Calculated properties

Formula; Symmetry; System; Theory; Remark; Principal component of A(¹⁴N) with the smallest absolute value [MHz]; ¹⁴N principal hyperfine coupling constant (middle by magnitude) [MHz]; Largest-magnitude principal value of the ¹⁴N hyperfine tensor [MHz]; Core-polarization contribution to the ¹⁴N isotropic hyperfine coupling constant [MHz]
h-boron nitride; -; B(N) defect, at the measured lattice, charge -1, spin 1/2, about C3v symmetry, nucleus: N with 3 B at 1.44 to 1.45 Å, 3.27 Å from the atom with the most spin, mean of 3 alike; DFT-HSE06; -; 3.03; 3.09; 5.76; -0.74
β-Si3N4; P63/m; Ge on Si's site next to P on Si's site, charge 0, spin 1/2, about C1 symmetry, nucleus: N with 2 Si at 1.70 to 1.71 Å and 1 Ge at 1.86 Å, 1.86 Å from the atom with the most spin; DFT-HSE06; this charge is never the stable one; 13.8; 14.0; 18.1; -0.84
gallium nitride; -; Zn(Ga)-Cd(Ga) associate, charge -1, spin 1/2, about C1 symmetry, nucleus: N with 2 Ga at 1.91 to 1.92 Å, 1 Zn at 2.01 Å and 1 Cd at 2.22 Å, with the most spin; DFT-HSE06; -; -7.11; -7.30; 78.8; -29.3
wurtzite AlN; P63mc; Ge on Al's site next to Hf on Al's site, charge +1, spin 1/2, about C1 symmetry, nucleus: N with 3 Al at 1.89 to 1.91 Å and 1 Ge at 1.92 Å, 1.92 Å from the atom with the most spin; DFT-HSE06; this charge is never the stable one; 34.1; 34.2; 44.4; -2.71